Computed values

| crystal | system | theory | remark | stable charge state throughout the Si band gap [e] |
|---|---|---|---|---|
| V_O close to the interface in SiO2/Si(001) model 3 | site in the amorphous SiO2 film, 5.6 Å off interface 1, CN = 2 (Si) | TASK | one site in one model; shallow levels aren't counted | 0.00 |